Computed values

- W diffusion along the Σ17 (530)[001] symmetric tilt grain boundary in bcc Mo: DFT-r2SCAN (remark: this method missed its lab check; may depend on the cell's width) activation energy in the easiest direction minus the bulk's -2.01 eV, activation energy in the easiest direction minus the bulk's, plus the segregation energy -2.00 eV
- Cu diffusion along the Σ3 (112)[1-10] symmetric tilt grain boundary in fcc Ir: DFT-r2SCAN (remark: this method missed its lab check; may depend on the cell's width) activation energy in the easiest direction minus the bulk's -0.83 eV, activation energy in the easiest direction minus the bulk's, plus the segregation energy -1.05 eV